| formula | symmetry | functional | calculated band gap [eV] |
|---|---|---|---|
| CSe2 | P42/mnm | rVV10 | 1.92 |
| Ta2WNbSe8 | P-6m2, #187 | rev-vdW-DF2 | 0.00 |
| Cs4HClBr2 | P2/m | HSE | 4.35 |
| ScB2N3 | P63/m, #176 | GW (G0W0@r2SCAN) | 2.45 |